First-principles data

| crystal | system | theory | remark | ⁵³Cr isotropic hyperfine parameter a [MHz] | anisotropic hyperfine constant b of ⁵³Cr (A∥ = a + 2b) [MHz] |
|---|---|---|---|---|---|
| AlN | chromium substitutional on aluminum (Cr_Al), charge +1, spin 1, about C3v symmetry, nucleus: Cr with 4 N at 1.86 to 1.89 Å, part of the defect and with the most spin | PBEsol on HSE06 geometries | transition-metal guests' couplings missed their lab check; the orbital term is left out, and may be large | 20.7 | -2.52 |